Computed values

r²SCAN predicts that Mg at the fcc Cu Σ27(115)[11̄0] symmetric tilt grain boundary (Cu substitutional site, 2.6 Å off the boundary plane, 1 solute/1.00 nm²) (remark: this method missed its lab check) has a segregation energy relative to a substitutional site in bulk Cu (negative = favorable segregation) of -0.04 eV.

r²SCAN predicts that antimony at the commensurate interface between Cu(111) and the Ta-terminated (0001) surface of trigonal Ta₂N (Cu replaced by a solute atom 3.2 Å from the interface, coverage one solute per 0.72 nm², 13 and 9 surface cells matched, relative rotation 13.9°, Ta₂N strained -1.2% and -1.2%) (remark: not checked against measurements; an idealized interface, with no sites tried inside the Ta2N) has a segregation energy relative to a substitutional site in bulk Cu (negative = favorable segregation) of -0.15 eV.

RPBE predicts that Re at the Cu(111)/TaN(0001) coincidence interface with N-terminated WC-type TaN (A = 0.66 nm² per solute, coincidence lattice of 4:3 surface meshes, azimuthal rotation 30°, TaN strained by -0.6% and -0.6%) (remark: not checked against measurements; an idealized interface, with no sites tried inside the TaN) has a lowest segregation energy, referenced to a substitutional site in bulk Cu (negative values favour segregation) of -0.91 eV.